Computed values

Task: estimate the r²SCAN+D3(BJ) result for ZrTaNb₄W₂S₁₆ (space group #38).
Answer: density 5.418 g/cm³, mean distance to the nearest neighbour 2.444 Å, lattice constant a 12.23 Å, lattice constant b 6.641 Å, lattice constant c 11.51 Å and mean distance from Ta to its 6 nearest neighbours 2.462 Å